First-principles data

Compound  System  Theory  Remark  B-Si internuclear distance across the new bond in the optimized product structure [Å]  H-Si internuclear distance across the new bond in the optimized product structure [Å]
clean vicinal Si(001)-2×1 with rebonded SB steps  reaction BH3(g) → BH2* + H* (dissociative adsorption) at the two atoms of the upper terrace's last dimer (bare Si and bare Si), 4.73 nm² surface cell  r2SCAN+rVV10  the steps were kept buckled, though a level form with spins is lower in some methods  1.95  1.50